Q: What does DFT-r2SCAN give for rhombohedral CaPt₅As (R3̄)?
A: The unscreened free-carrier plasma energy ħω_p is 2.29 eV, the −Re(ε)/Im(ε) at a wavelength of 633 nm is 0.07, the solar absorptance at zero transmittance is 39 %, the luminous transmittance of a 10 nm thick film is 19 %, the width of the energy range where the principal components of Re ε differ in sign is 0.00 eV and the average interband contribution to Im(ε) in the 800–2500 nm range is 49.

Q: What does DFT-r2SCAN give for tetragonal Zr₂Pd (I4/mcm)?
A: The unscreened free-carrier plasma energy ħω_p is 2.80 eV, the lowest unscreened intraband plasma energy over electric-field directions is 2.65 eV, the lowest plasmon energy ħω_pl is 12.33 eV, the −Re(ε)/Im(ε) at a wavelength of 633 nm is 0.36, the solar absorptance at zero transmittance is 35 % and the luminous transmittance of a 10 nm thick film is 24 %.

Task: estimate the DFT-r2SCAN result for LaMg2Au4Zn (R-3m).
Answer: unscreened free-carrier plasma energy ħω_p 5.07 eV, lowest unscreened intraband plasma energy over electric-field directions 3.75 eV, lowest plasmon energy ħω_pl 9.98 eV, −Re(ε)/Im(ε) at a wavelength of 633 nm 0.66, solar absorptance at zero transmittance 31 % and luminous transmittance of a 10 nm thick film 23 %

Task: estimate the DFT-r2SCAN result for rhombohedral Ta₆W (R3̄).
Answer: unscreened free-carrier plasma energy ħω_p 6.86 eV, lowest unscreened intraband plasma energy over electric-field directions 6.69 eV, lowest plasmon energy ħω_pl 22.57 eV, −Re(ε)/Im(ε) at a wavelength of 633 nm 0.10, solar absorptance at zero transmittance 33 % and luminous transmittance of a 10 nm thick film 34 %

Q: What does DFT-r2SCAN give for tetragonal Zr₄PdPt (P4/mcc)?
A: The unscreened free-carrier plasma energy ħω_p is 2.43 eV, the lowest unscreened intraband plasma energy over electric-field directions is 2.22 eV, the lowest plasmon energy ħω_pl is 13.29 eV, the −Re(ε)/Im(ε) at a wavelength of 633 nm is 0.28, the solar absorptance at zero transmittance is 36 % and the luminous transmittance of a 10 nm thick film is 23 %.

Q: What does DFT-r2SCAN give for tetragonal Rh₃Sn (I4/mmm)?
A: The unscreened free-carrier plasma energy ħω_p is 3.80 eV, the lowest unscreened intraband plasma energy over electric-field directions is 3.62 eV, the −Re(ε)/Im(ε) at a wavelength of 633 nm is 0.16, the solar absorptance at zero transmittance is 35 %, the luminous transmittance of a 10 nm thick film is 13 % and the average interband contribution to Im(ε) in the 800–2500 nm range is 46.

Task: estimate the DFT-r2SCAN result for Fe6Zn2C (P4/mmm).
Answer: unscreened free-carrier plasma energy ħω_p 3.78 eV, lowest unscreened intraband plasma energy over electric-field directions 3.03 eV, lowest plasmon energy ħω_pl 15.74 eV, −Re(ε)/Im(ε) at a wavelength of 633 nm 0.33, solar absorptance at zero transmittance 40 % and luminous transmittance of a 10 nm thick film 28 %

Task: estimate the DFT-r2SCAN result for hexagonal YNiCu₄ (P6̄m2).
Answer: unscreened free-carrier plasma energy ħω_p 4.74 eV, lowest unscreened intraband plasma energy over electric-field directions 4.00 eV, lowest plasmon energy ħω_pl 12.60 eV, −Re(ε)/Im(ε) at a wavelength of 633 nm 0.41, solar absorptance at zero transmittance 31 % and luminous transmittance of a 10 nm thick film 27 %